* HgTlCl3 [P3_121]: r2SCAN+rVV10 modulus of rigidity (G) 6 GPa, Young modulus 15 GPa
* Rh6CaAs3Te [P-6m2]: DFT-PBEsol total magnetic moment per atom 0.00 μ_B/atom